{"compound": "Pt₂RhTa", "space_group": "I4/mmm, no. 139", "method": "DFT-r2SCAN", "small-sphere absorption in water over the 400–700 nm range [μm²/μm³]": 6.9, "small-sphere absorption in water over the 700–1350 nm range [μm²/μm³]": 4.1}
{"compound": "C₅H₅ON₃", "space_group": "P1̄, no. 2", "method": "r2SCAN+rVV10", "formation energy [eV atom⁻¹]": -0.2}